{"formula": "ZrSiO4", "sg": "I41/amd", "case": "F on O's site next to a vacancy of Si, charge 0, spin 1/2, about Cs symmetry", "xc": "DD-PBE0 on HSE06 geometries", "net spin on all the F atoms [electrons]": 0.00, "net spin on all the O atoms [electrons]": 1.02, "net spin on all the Si atoms [electrons]": 0.00, "net spin on all the Zr atoms [electrons]": -0.02}